DFT results

Calculations on U(C2O4)2·2H2O (C2/c) with r²SCAN+rVV10 yield a conduction-band effective mass of 8.10 mₑ.

With DFT (r2SCAN), we obtain for Na2Sc2ZrS6 (C2/m) a conduction-band effective mass of 0.76 mₑ.

Calculations on Na3TcN3 (P2_1/c) with DFT (r2SCAN) yield a conduction-band effective mass of 4.70 mₑ.

With DFT (r2SCAN), we obtain for Na2AgNbSe4 (I-42m) a conduction-band effective mass of 1.60 mₑ.